Simulation summary

We ran PET-OMat-S (machine-learned potential) on IrNb₂ZrSi₄ (space group Pm, no. 6) and found that its formation energy is -0.5 eV per atom.

We ran PBEsol on NbRuCoNi (space group Pmmm) and found that its formation energy is -0.2 eV per atom.

We ran PBEsol on Cs3LuBr6 (space group Fm-3m) and found that its formation energy is -1.9 eV per atom.

When Zn₄PtMn₃ (space group Cmmm, no. 65) is calculated with SevenNet-l3i5 (machine-learned potential), the formation energy is -0.1 eV per atom.